First-principles data

Al2SiTe in C2/m | HSE06 | calculated E_gap 0.65 eV
Al2Mg2S5 in P-3m1 | DD-RSH-CAM | calculated E_gap 3.72 eV
Ta2Ca4O9 in P2_1/c | HSE06 | calculated E_gap 5.64 eV
La5Pt2Al3 in Cmcm | r2SCAN | calculated E_gap 0.00 eV